- AlGaIn2P4 (P3m1): HSE06 volume 23.0 Å³ per atom
- Ca2Pt3Sn (R-3m): r2SCAN resistivity from phonons at 300 K (in the basal plane) 25.74 μΩ cm, resistivity from phonons at 300 K (along c) 9.908 μΩ cm, electron-phonon coupling constant λ 0.365, electrons' mean free path at 300 K 8.314 nm